First-principles data

tetragonal HgAl₂SnAs₄ in I-42m, (110)-oriented surface by r2SCAN → surface energy σ 0.64 J/m2
monoclinic ZnGa₃ in Cm, spin-orbit: if heavy by r2SCAN with the coupling to phonons → Sommerfeld coefficient γ (r2SCAN, SOC-corrected where applicable) 4.00 mJ/(mol K²)
AlNbO3 in P-6m2, temperature: 300 by r2SCAN → c-axis phonon thermal conductivity κ_ph at room temperature (Boltzmann transport equation, r²SCAN meta-GGA) 24.02 W/(m K)
rhombohedral SrCdSeS in R3m by HSE06+D3 → calculated bandgap energy 2.85 eV
tetragonal Ti₂Nb₂In in I4/mmm by isotropic Eliashberg theory in r2SCAN → isotropic Eliashberg T_c 2.6 K
CsSbH in C2/m by r2SCAN+rVV10 → formation energy per atom -0.30 eV atom⁻¹
tetragonal SiBC₂ in P-4m2 by G0W0@r2SCAN → inelastic mean free path (IMFP) of 5 eV electrons from G₀W₀ 7.7 nm, G0W0 hole lifetime at 2 eV 2.7 fs, hot-hole inelastic mean free path λ_h at 2 eV from one-shot GW 2.1 nm
monoclinic Hg₃V₂O₆ in P2₁/c by r2SCAN → net magnetic moment μ 0.00 μ_B/atom
Cu2ZnAl in P-3m1 by a learned potential, on a structure that the potential relaxed and DFT didn't → equilibrium volume V_0 from ML force field relaxation only (no DFT relaxation) 13.72 Å³ per atom, energy of formation ΔE_f from a machine-learned interatomic potential at the geometry optimized with that potential rather than DFT -0.127 eV atom⁻¹, MLP-predicted formation energy with respect to competing phases for a structure relaxed by the MLP only, without DFT 41 meV per atom
monoclinic Cd₃Zn₅Br₁₆ in C2 by r2SCAN+rVV10 → calculated bandgap energy 3.34 eV
monoclinic MgGaTiN₃ in Cc by r2SCAN → high-frequency dielectric constant 5.83, lowest zone-center optical phonon frequency 166 cm-1, highest zone-centre vibrational frequency including the LO shift 853 cm-1, average frequency of the IR-active modes 479 cm-1
CuTcO4 in I-4, (100) surface by r2SCAN+U → surface energy σ 0.17 J/m2
monoclinic PbYBiZrO₆ in Pc by an optimally tuned hybrid with spin-orbit coupling → calculated bandgap energy 2.75 eV
tetragonal W₂CuGaAl₄ in P4₂/mcm by r2SCAN → volumetric mass density 8.82 g/cm3, energy above the lowest-energy combination of other phases 30 meV per atom, cohesive energy (E_coh) 4.78 eV atom⁻¹, total density of states (TDOS) at E_F 0.14 per eV per atom
ScPd5As in P4/mmm by r2SCAN → volumetric mass density 9.66 g/cm3, energy above the lowest-energy combination of other phases -25 meV per atom, cohesive energy (E_coh) 4.65 eV atom⁻¹, total density of states (TDOS) at E_F 0.23 per eV per atom
trigonal Na₄Ca₂LaN₂ in P-3m1 by vdW-DF-cx → volume 28.3 Å³ per atom
calcite-type VBO₃ in R-3c by r2SCAN+U+rVV10 → bulk elastic modulus 210 GPa
orthorhombic GeSiB₇As₇ in Pmm2 by HSE06 → net magnetic moment μ 0.00 μ_B/atom
rhombohedral GeAs₂Se₄ in R-3m by HSE06 → calculated bandgap energy 0.83 eV
rhombohedral Te₃Se₃ in R3 by r2SCAN+rVV10 → net magnetic moment μ 0.00 μ_B/atom
trigonal AcZrNbO₆ in P-31c, gap: HSE06, wavelength: 589, thickness: 500 by an independent-particle absorption spectrum (r2SCAN, shifted to HSE06's gap) → calculated optical absorption edge minus bandgap 0.24 eV, refractive index at 589 nm 2.05, birefringence at 589 nm 0.079
3C-GaP by PBEsol, with the gap widened to HSE06's → ε_∞ (scissor-corrected to the HSE06 gap) 9.4, static dielectric constant with the band gap corrected to the HSE06 value 11.5
trigonal Mn₃Ni₂Rh in P-3m1, (10-13)-oriented surface by r2SCAN → surface energy σ 2.28 J/m2
Y3N2S in P-3m1 by r2SCAN → bulk elastic modulus 137 GPa